| compound | space group | system | method | remark | result |
|---|---|---|---|---|---|
| Ga9Sb13 | Amm2 | (010) surface | r²SCAN+rVV10 | - | γ_surf 0.17 J/m² |
| Cs2SbAs | P212121 | - | r²SCAN+rVV10 | - | calculated density 4.60 g/cm³; energy relative to the most stable decomposition products 26 meV atom⁻¹; crystal binding energy relative to isolated atoms 2.45 eV per atom |
| bismuth antimonide (BiSb) | P6_3mc, No. 186 | - | r²SCAN+rVV10 | - | formation energy 0.14 eV per atom |
| Cu37Ga9Si6 | R3m | - | PBEsol | - | G-modulus 62 GPa; Young's modulus 164 GPa |
| CuHg2GaTe4 | I-42m | temperature: 300 | r²SCAN | without scattering by electrons | lattice contribution to the thermal conductivity at 300 K, maximized over direction (Boltzmann equation, r2SCAN functional) 1.75 W/m·K; r2SCAN-BTE orientationally averaged lattice thermal conductivity at 300 K in the isotopically pure limit 1.55 W/m·K; phononic thermal conductivity κ_ph parallel to the crystallographic a axis at 300 K from the BTE at the r2SCAN level 1.75 W/m·K; lattice contribution to the thermal conductivity along b at 300 K (Boltzmann transport, r2SCAN meta-GGA) 1.75 W/m·K; phonon thermal conductivity along the c axis at 300 K from r2SCAN Boltzmann transport calculations 1.12 W/m·K |
| Cu2SrO4 | Fmmm, No. 69 | temperature: 300 | r²SCAN+U | - | r²SCAN+U Boltzmann transport lattice thermal conductivity κ_lat along [001] at 300 K 30.73 W/m·K |
| BiBa2GeO6 | Fm-3m, No. 225 | - | r²SCAN+rVV10 | - | volume per atom 14.0 Å³ per atom |
| Pd4PrTe2 | P4_2/mnm, No. 136 | - | anisotropic Eliashberg theory in r²SCAN | - | Tc within anisotropic Migdal-Eliashberg theory at the r2SCAN level 1.4 K |
| CuGaS2 | Pna21 | bands: hse06, direction: fastest, kelvin: 300, field: 100, length: 50 | ensemble Monte Carlo (on r²SCAN's valleys corrected by HSE06) | - | transient electron drift velocity averaged over the initial 50 nm at 100 kV/cm 2.82 10⁷ cm/s; μ_e along the field (Monte Carlo) 1000 cm2/V·s |
| Mg3Pt3Ge4 | Im-3m | (321) surface | r²SCAN | - | WF 4.13 eV |
| Sc2TiNb2In | P4/mmm | - | PBEsol | - | bulk modulus K 94 GPa |
| Y2Si7O2 | R-3m, No. 166 | temperature: 300 | r²SCAN | - | lattice contribution to the thermal conductivity at 300 K, maximized over direction (Boltzmann equation, r2SCAN functional) 20.25 W/m·K; r2SCAN-BTE orientationally averaged lattice thermal conductivity at 300 K in the isotopically pure limit 15.54 W/m·K; four-phonon scattering rate of heat-carrying phonons normalized to their total rate at 300 K (Boltzmann equation, r2SCAN functional) 5.9 %; mean free path above which phonons carry half of the heat at 300 K (Boltzmann transport, r²SCAN) 30.1 nm; phononic thermal conductivity κ_ph parallel to the crystallographic a axis at 300 K from the BTE at the r2SCAN level 20.25 W/m·K; lattice contribution to the thermal conductivity along b at 300 K (Boltzmann transport, r2SCAN meta-GGA) 20.25 W/m·K |
| Al2CTe | Pna2_1, No. 33 | - | r²SCAN | - | formation energy -0.29 eV per atom |
| Be3Zn4Si3O13 | P-43n, No. 218 | - | r²SCAN, quasi-harmonic to first order | - | average linear CTE at 300 K (r2SCAN) 3.8 ×10⁻⁶ K⁻¹; average linear thermal expansion coefficient from 300 to 1000 K calculated with r2SCAN 5.7 ×10⁻⁶ K⁻¹; average Grüneisen parameter at 300 K (r2SCAN) 0.66; constant-volume thermal pressure coefficient at 300 K from the r2SCAN functional 1.61 MPa/K |
| K2Na6PdGa | P4/nmm | - | r²SCAN, from the optical spectrum | - | intraband plasma frequency 3.99 eV |
| Ag2Br | Cmcm, No. 63 | - | r²SCAN, from the optical spectrum | - | intraband plasma frequency 2.33 eV |